InSbTe4 (C2/m), (310) facet | r2SCAN+rVV10 | surface energy γ 0.26 J/m^2